InGaZnO4 in the amorphous phase, Zn atom (bonded to 4 O; 3.46 Å from the defect) at an O vacancy holding one H (charge -1; as H on metal; the missing O was bonded to 3 In and 1 Ga; nearest metals In at 1.6 Å, In at 1.8 Å, In at 2.2 Å, Zn at 3.5 Å and Ga at 3.6 Å) by HSE06 on r²SCAN geometries (remark: such values missed their lab check; a learned potential made the glass; metals trap two of the electrons, and in HSE06 such forms are almost never as stable as charge +1) -> quadrupole coupling C_Q of ⁶⁷Zn -14.9 MHz
non-crystalline SiO2 with 4.1 surface OH groups per square nanometer, tricarbonyl(cycloheptatriene)molybdenum adsorbed on a full inhibitor layer of acetic acid (bound by AcOH + OH* → C2H3O2* + H2O; 3.4 per nm²), less one molecule per cell,, 1.45 nm² cell by HSE06-D3(BJ)//r²SCAN+rVV10 (remark: not checked against measurements; one patch of a glass that a learned potential made; the slab has a lower form) -> molecular adsorption energy (negative if bound) -0.85 eV
reaction CHC(O)CHCC(C)CC* + O* → CCC(C)CCHC(C)O* + OH* on the Ru(10-11) surface by r²SCAN+rVV10//rev-vdW-DF2 (remark: not checked against measurements) -> reaction energy (each species adsorbed separately) 0.43 eV
hydroxylated m-HfO2(-111) slab with 2.3 singly coordinated and 2.3 bridge-bonded OH groups per nm² of surface, O atom (bonded to C and Si, and to Hf of the surface) of intact adsorbed SiMe3(OEt), coverage 0.76 per nm² by PBEsol ΔSCF on r²SCAN+rVV10 geometries (remark: not checked against measurements) -> core-level O 1s binding-energy shift (relative to O bonded to C and Si in gaseous SiMe3(OEt)) 0.35 eV
H⁺ + CF3O⁻ ion-pair channel of gas-phase CF3OH under electron impact, parent molecule: trifluoromethanol by ωB97M-V//ωB97X-D3(BJ) (remark: not checked against measurements) -> thermochemical threshold energy at 0 K 14.01 eV
bare α-Al2O3(0001), surface O atom (bonded to 3 Al, and to Mo of the adsorbate; 0.1 Å below the adsorbate-free surface's top heavy atom) beside the adsorbed product of the step MoF6 → MoF5* + F*, coverage 0.73 per nm² by PBEsol ΔSCF on r²SCAN+rVV10 geometries (remark: its lab check passed, but had no case like this; the product may have lower forms; less sure, as electrons probably drifted into a level that the hole pulls down) -> core-level O 1s binding energy (from the vacuum level of the adsorbate-free surface, calibrated to one measured line) 536.17 eV, core-level O 1s binding-energy shift (relative to the substrate's own line) 0.70 eV
Br-terminated Si(100)-(2×1) (one Br per dimer atom), band of the Si-Br stretch of Br bonded to Si (mixed with the motion of the slab's own bonds; 8 modes per cell), 1.2 nm² cell by r²SCAN+rVV10 -> mean length of the stretching bonds 2.220 Å, Cartesian force constant between the bond's two atoms (along the bond) 12.0 eV/Å²